Calculated properties

Cd4SSe3 in P3m1, trigonal / r2SCAN meta-GGA / E_f: -0.76 eV/atom
HfS2, sheet, +0.75% biaxial strain in its plane / MS2 / conduction-band effective mass: 0.46 mₑ
SnSiGe2 in Cm, -1% biaxial strain in the (100) plane / DFT (PBEsol) / maximum first-shell bond length around tin: 2.653 Å / relative change in the (100) interplanar spacing: 0.546 %
Ge2Ga2Te5 in R3m, rhombohedral / rev-vdW-DF2 / cell length a: 4.095 Å / unit-cell parameter c: 50.80 Å / density ρ: 6.230 g cm⁻³ / average nearest-neighbor distance: 2.810 Å / shortest bond length from Ge to its first coordination sphere: 2.794 Å
HfPtSiP in P4/nmm, tetragonal / DFT (PBEsol) / E_f: -0.69 eV/atom
CsPbI2Br in Pmmm, orthorhombic, optimization started from an orthorhombic Pmmm cell / GW (G₀W₀@PBE) / calculated energy band gap: 3.12 eV
PdCu7 in Pmm2, orthorhombic / GFN1-xTB (tight binding) / mean atomic volume: 14.0 Å3/atom
Y3SiN4Br in P-43m, cubic, shear strain of +1.5% between the [110] and [001] directions / DFT (PBE) / calculated energy band gap: 1.91 eV
WSeTe in P-6m2 / HSE06@PBE / calculated smallest direct gap: 1.135 eV
SiSn in Fm-3m, cubic / GFN1-xTB (tight binding) (remark: without LO-TO splitting) / highest optical phonon frequency at Γ: 308 cm⁻¹
tantala in Pbam, orthorhombic, shear strain of +2.4% between the [100] and [010] directions / HSE06@PBE / calculated energy band gap: 4.81 eV [lab value: unstrained Ta2O5 (phase not stated): band gap 3.9 eV]
Li3CrAl2O6 in P21/c, monoclinic / PBE+U / E_f: -2.71 eV/atom
Li2CoMn3O8 in R-3m, rhombohedral, +2% [11-20] uniaxial strain / DFT (PBE) / maximum site-projected spin moment: 2.261 μ_B / strain energy per atom: 2.313 meV/atom / σ_uniaxial (tensile > 0): 3.792 GPa
LiCuAg6O4 in C2, monoclinic, (010) in-plane biaxial strain of -2% / MACE-MPA-0+D3(BJ) (machine-learned potential) (remark: doubtful) / strain energy per atom: 3.259 meV/atom / average in-plane stress (tensile positive): -1.845 GPa
CrPAs in C2/m, monoclinic, shear strain of +4.5% between the [010] and [001] directions / SevenNet-l3i5 (machine-learned potential) / strain energy per atom: 4.957 meV/atom / τ_shear: 2.473 GPa
Cs5RbI6 in P2/m, monoclinic / PET-MAD-S 1.6 (machine-learned potential) (remark: without LO-TO splitting) / highest optical phonon frequency at Γ: 76 cm⁻¹
ThGeSe in I4/mmm, tetragonal, +2.4% [100] uniaxial strain / r2SCAN meta-GGA (remark: doubtful) / N(E) within ~0.2 eV of E_F: 0.143 states/eV per atom
Al2InGaO6 in P-6m2, hexagonal, under an applied pressure of 6 GPa / mBJ / m_h* (harmonic average over directions): 1.874 mₑ
indium(III) telluride, sheet / PBEsol+D3 (remark: doubtful) / m_h* (harmonic average over directions): 0.305 mₑ
MoTi3Nb2N6 in P4/mmm, tetragonal, cell parameters taken from HfTi3Nb2N6 / TPSS / N(E) within ~0.4 eV of E_F: 0.531 states/eV per atom
Si2N2O in Cmc21, +1.2% biaxial strain in the (010) plane / HSE06@PBE / calculated energy band gap: 6.29 eV
PbSnBi2 in R3m, rhombohedral / r²SCAN+rVV10 / N(E) within ~0.2 eV of E_F: 0.277 states/eV per atom / mean Fermi speed: 3.613 10⁵ m/s
ReSnS2Te2 in Imm2, orthorhombic / r2SCAN meta-GGA / maximum first-shell bond length around tellurium: 3.078 Å
BaAuInAs2 in P3m1, trigonal, -1.5% [0001] uniaxial strain / optB88-vdW / strain energy per atom: 1.147 meV/atom / σ_uniaxial (tensile > 0): -0.856 GPa